Crystal  Space group  System  Theory  Minimum Br-Ir distance [Å]  Minimum Br-Si distance [Å]  off-centre distance of Br from the nearest Si vacancy site [Å]
IrSi  Pnma  interstitial Br, another low site, Br next to 4 Ir and 5 Si, host Si/Ir displaced off the lattice sites, 1.07 Å from the nearest ideal Ir site  r²SCAN  2.50  2.51  1.4